{"compound": "Ca2 Cu5 O10 Tm2", "space_group": "P2₁/c", "method": "r2SCAN+U", "remark": "4f moments left out", "maximum atomic magnetic moment μ_max [μ_B]": 0.66, "net magnetization [T]": 0.00, "energy gain of the FM state over the most stable alternative spin configuration [meV per magnetic atom]": -5}
{"compound": "B4 Co1 Gd2 Ir1", "space_group": "Pmn2₁", "method": "r2SCAN+rVV10", "maximum atomic magnetic moment μ_max [μ_B]": 6.99, "net magnetization [T]": 0.00}
{"compound": "N1 Nb2 Ti1 Zr3", "space_group": "Fd3̄m", "method": "DFT-r2SCAN", "maximum atomic magnetic moment μ_max [μ_B]": 0.78, "net magnetization [T]": 0.13, "abs((N_↑ − N_↓)/(N_↑ + N_↓)) at E_F [%]": 4, "energy gain of the FM state over the most stable alternative spin configuration [meV per magnetic atom]": 13}
{"compound": "Co1 Fe2 Ni1", "space_group": "P2/m", "method": "DFT-r2SCAN", "maximum atomic magnetic moment μ_max [μ_B]": 3.09, "net magnetization [T]": 2.20, "abs((N_↑ − N_↓)/(N_↑ + N_↓)) at E_F [%]": 30, "energy gain of the FM state over the most stable alternative spin configuration [meV per magnetic atom]": 70}
{"compound": "MnFe6Ge2", "space_group": "P-3m1", "method": "DFT-r2SCAN", "maximum atomic magnetic moment μ_max [μ_B]": 2.77, "net magnetization [T]": 0.00, "abs((N_↑ − N_↓)/(N_↑ + N_↓)) at E_F [%]": 0.00, "energy gain of the FM state over the most stable alternative spin configuration [meV per magnetic atom]": -16}
{"compound": "Al2 Pt1 Te7 V2", "space_group": "P3̄m1", "method": "r2SCAN+rVV10", "maximum atomic magnetic moment μ_max [μ_B]": 2.56, "net magnetization [T]": 0.00, "energy gain of the FM state over the most stable alternative spin configuration [meV per magnetic atom]": -44}
{"compound": "Cr2 Ni1 O7", "space_group": "P2₁/c", "method": "r2SCAN+U", "maximum atomic magnetic moment μ_max [μ_B]": 1.66, "net magnetization [T]": 0.14, "energy gain of the FM state over the most stable alternative spin configuration [meV per magnetic atom]": 1}
{"compound": "Cu3 Hf2 Nb2 O12", "space_group": "Pn3̄", "method": "r2SCAN+U", "maximum atomic magnetic moment μ_max [μ_B]": 0.70, "net magnetization [T]": 0.00, "energy gain of the FM state over the most stable alternative spin configuration [meV per magnetic atom]": -4}
{"compound": "Mn1 N2 Rb1", "space_group": "Cmce", "method": "DFT-r2SCAN", "maximum atomic magnetic moment μ_max [μ_B]": 1.00, "net magnetization [T]": 0.00, "abs((N_↑ − N_↓)/(N_↑ + N_↓)) at E_F [%]": 0.00, "energy gain of the FM state over the most stable alternative spin configuration [meV per magnetic atom]": -11}
{"compound": "Na2CuZrO4", "space_group": "C2/m", "method": "r2SCAN+U", "maximum atomic magnetic moment μ_max [μ_B]": 0.68, "net magnetization [T]": 0.00, "energy gain of the FM state over the most stable alternative spin configuration [meV per magnetic atom]": -1}
{"compound": "ZnMnO2", "space_group": "I-42d", "method": "r2SCAN+U", "maximum atomic magnetic moment μ_max [μ_B]": 4.01, "net magnetization [T]": 0.00, "energy gain of the FM state over the most stable alternative spin configuration [meV per magnetic atom]": -100}
{"compound": "Al1 Mo2 N3 Ti3", "space_group": "P4/mmm", "method": "DFT-r2SCAN", "maximum atomic magnetic moment μ_max [μ_B]": 0.35, "net magnetization [T]": 0.00, "abs((N_↑ − N_↓)/(N_↑ + N_↓)) at E_F [%]": 0.00, "energy gain of the FM state over the most stable alternative spin configuration [meV per magnetic atom]": -8}